Calculated properties

formula	space group	system	functional	remark	result
Fe3Pt5	P2/m	Ni substituting for Fe (next to 2 Fe and 10 Pt), 1 in 12	r²SCAN	-	density of states within about 0.4 eV of the Fermi level 0.668 states/eV per atom; spin polarisation near the Fermi level 6.88 %; net spin moment of the cell 1.87 μB; largest spin moment on one atom 3.539 μB
Cu3SbS4	Pmn21	N substituting for S (site 2 of 3), 1 in 16	GGA-PBEsol	-	density of states within about 0.4 eV of the Fermi level 0.340 states/eV per atom
L12 TiPt3	Pm-3m	-	MS-PBEl	-	density of states within about 0.4 eV of the Fermi level 0.606 states/eV per atom
6H-BaRuO3	-	Cl_O (site 1 of 2), on 1 of 18 sublattice sites	HSE	-	density of states within about 0.4 eV of the Fermi level 0.295 states/eV per atom
Ti10CuSb5	C2	neutral Ti vacancy (6-fold site), 32-atom cell	r²SCAN	-	density of states within about 0.4 eV of the Fermi level 0.929 states/eV per atom
CaY2Pd	P4/mmm, no. 123	Sc_Y, on 1 of 16 sublattice sites	optB88-vdW	-	density of states within about 0.4 eV of the Fermi level 1.185 states/eV per atom
Sc5SbTe5	P-1, no. 2	-	HSE	-	density of states within about 0.4 eV of the Fermi level 0.338 states/eV per atom
Sc4Ag2CuAl	R-3m, no. 166	Ag_Sc (q = 0) (8-fold site), periodic cell with 32 atoms	r2SCAN+SOC	-	density of states within about 0.4 eV of the Fermi level 0.727 states/eV per atom
Mg2AuZn3	R-3m, no. 166	Cu_Mg, on 1 of 8 sublattice sites	optPBE-vdW	doubtful	density of states within about 0.4 eV of the Fermi level 0.230 states/eV per atom
HfAg3S4	P-43m, no. 215	Ag_Hf (q = 0), periodic cell with 32 atoms	r²SCAN	-	density of states within about 0.4 eV of the Fermi level 0.679 states/eV per atom
TaNb6C3N4	Cm	Cl substituting for N (site 4 of 4), 1 in 12	r²SCAN	-	density of states within about 0.4 eV of the Fermi level 0.418 states/eV per atom
TaNb2Rh3	P4/mmm, no. 123	Ta_Nb (q = 0), periodic cell with 24 atoms	SCAN+rVV10	-	density of states within about 0.4 eV of the Fermi level 0.768 states/eV per atom